[DFT-r2SCAN] CoGaV3Se8 (space group R3m): calculated band gap = 0.66 eV
[DD-RSH-CAM with spin-orbit coupling] LiSrCuSiS4 (space group Pc): calculated band gap = 4.47 eV
[HSE06+D3] CuSbSeTe (space group Pnma, no. 62): calculated band gap = 0.94 eV
[DFT-HSE06] GeRuS4Sn2 (space group Cc, no. 9): calculated band gap = 1.33 eV
[PBE0] Er4O24RbTa2TlW4 (space group P-1, no. 2) (remark: 4f levels left out): calculated band gap = 6.35 eV
[DFT-HSE06] Ag3Ir7S12 (space group C2/m, no. 12): calculated band gap = 1.73 eV
[DD-RSH-CAM] B11Be3Na9O24 (space group R3, no. 146): calculated band gap = 7.96 eV
[DFT-HSE06] Cd2LaP3Zn (space group P63/mmc, no. 194): calculated band gap = 1.27 eV
[r²SCAN+rVV10] Al2MnSb2Te2Zn (space group R3m, no. 160): calculated band gap = 1.30 eV
[DFT-HSE06] CLa2N10Si6Th (space group Cmm2, no. 35): calculated band gap = 2.87 eV
[vdW-DF3-opt2] NbS4Te (space group P-1, no. 2): calculated band gap = 0.00 eV
[DFT-HSE06] K4ZnOS2 (space group P21/c): calculated band gap = 3.16 eV